First-principles data

intermetallic MnCoPt2 in P4/mmm by r2SCAN meta-GGA => interband ε2 at 0.5 eV 53, interband ε2 at 0.75 eV 30, interband ε2 at 1 eV 31, interband ε2 at 1.25 eV 34, interband ε2 at 1.5 eV 36, interband ε2 at 2 eV 30
intermetallic Rh2Zn2Ga in P4/mbm by r2SCAN meta-GGA => interband ε2 at 3 eV 13, interband ε2 at 5 eV 10
HfZr5In2 in Pbam by r2SCAN meta-GGA => interband ε2 at 0.5 eV 63, interband ε2 at 0.75 eV 64, interband ε2 at 1 eV 51, interband ε2 at 1.25 eV 40, interband ε2 at 1.5 eV 30, interband ε2 at 2 eV 21
intermetallic Y5Cu4In in P4/mmm by r2SCAN meta-GGA => interband ε2 at 3 eV 11, interband ε2 at 5 eV 7.7
intermetallic PtAuIn4 in P4/mmm by r2SCAN meta-GGA => interband ε2 at 3 eV 11, interband ε2 at 5 eV 4.3
intermetallic Mg2Ag3Zn2 in C2/m by r2SCAN meta-GGA => interband ε2 at 0.5 eV 93, interband ε2 at 0.75 eV 36, interband ε2 at 1 eV 20, interband ε2 at 1.25 eV 15, interband ε2 at 1.5 eV 13, interband ε2 at 2 eV 17
Hf6CN5 in C2/m by r2SCAN meta-GGA => interband ε2 at 0.5 eV 200, interband ε2 at 0.75 eV 57, interband ε2 at 1 eV 18, interband ε2 at 1.25 eV 7.9, interband ε2 at 1.5 eV 4.3, interband ε2 at 2 eV 1.7
ordered Mg0.5Zn0.5Sn in P4/mmm by r2SCAN meta-GGA => interband ε2 at 3 eV 10, interband ε2 at 5 eV 2.0
TiVAl in P63/mmc by r2SCAN meta-GGA => interband ε2 at 0.5 eV 38, interband ε2 at 0.75 eV 25, interband ε2 at 1 eV 21, interband ε2 at 1.25 eV 26, interband ε2 at 1.5 eV 29, interband ε2 at 2 eV 32
BaCu4Sb2 (barium copper antimonide) in R-3m by r2SCAN meta-GGA => interband ε2 at 3 eV 13, interband ε2 at 5 eV 7.6
Y2Ni3Si (yttrium nickel silicide) in P63/mmc by r2SCAN meta-GGA => interband ε2 at 3 eV 15, interband ε2 at 5 eV 7.3
V4Ga2CN in P-3m1 by r2SCAN meta-GGA => interband ε2 at 0.5 eV 69, interband ε2 at 0.75 eV 42, interband ε2 at 1 eV 26, interband ε2 at 1.25 eV 19, interband ε2 at 1.5 eV 16, interband ε2 at 2 eV 20
CaCo2Si3 (calcium cobalt silicide) in Cmcm by r2SCAN meta-GGA => interband ε2 at 0.5 eV 45, interband ε2 at 0.75 eV 42, interband ε2 at 1 eV 29, interband ε2 at 1.25 eV 18, interband ε2 at 1.5 eV 18, interband ε2 at 2 eV 16
LaPt3Sb (lanthanum platinum antimonide) in I4mm by r2SCAN meta-GGA => interband ε2 at 3 eV 15, interband ε2 at 5 eV 7.2
intermetallic AgAuBi in P4/nmm by r2SCAN meta-GGA => interband ε2 at 0.5 eV 56, interband ε2 at 0.75 eV 67, interband ε2 at 1 eV 55, interband ε2 at 1.25 eV 47, interband ε2 at 1.5 eV 34, interband ε2 at 2 eV 14
Rh3CuIn4 in I4/mmm by r2SCAN meta-GGA => interband ε2 at 3 eV 11, interband ε2 at 5 eV 9.2
MgRu2Sb in Fm-3m by r2SCAN meta-GGA => interband ε2 at 3 eV 14, interband ε2 at 5 eV 6.5
CeCo4B in P6/mmm by r2SCAN meta-GGA => interband ε2 at 0.5 eV 81, interband ε2 at 0.75 eV 47, interband ε2 at 1 eV 46, interband ε2 at 1.25 eV 37, interband ε2 at 1.5 eV 32, interband ε2 at 2 eV 26
rock-salt neodymium monoselenide in Fm-3m by r2SCAN+rVV10 => interband ε2 at 3 eV 1.2, interband ε2 at 5 eV 6.7
HfPo in P63/mmc by r2SCAN meta-GGA => interband ε2 at 0.5 eV 44, interband ε2 at 0.75 eV 42, interband ε2 at 1 eV 37, interband ε2 at 1.25 eV 32, interband ε2 at 1.5 eV 27, interband ε2 at 2 eV 23
TmPdSn in Pnma by r2SCAN meta-GGA => interband ε2 at 0.5 eV 32, interband ε2 at 0.75 eV 16, interband ε2 at 1 eV 18, interband ε2 at 1.25 eV 19, interband ε2 at 1.5 eV 17, interband ε2 at 2 eV 14
Ta2Ru6B in Fm-3m by r2SCAN meta-GGA => interband ε2 at 0.5 eV 95, interband ε2 at 0.75 eV 41, interband ε2 at 1 eV 25, interband ε2 at 1.25 eV 23, interband ε2 at 1.5 eV 22, interband ε2 at 2 eV 24
intermetallic La2MgPd4Al3 in P-4m2 by r2SCAN meta-GGA => interband ε2 at 3 eV 5.4, interband ε2 at 5 eV 5.5
intermetallic Sr2Au4ZnAl3 in P-4m2 by r2SCAN meta-GGA => interband ε2 at 3 eV 6.1, interband ε2 at 5 eV 5.8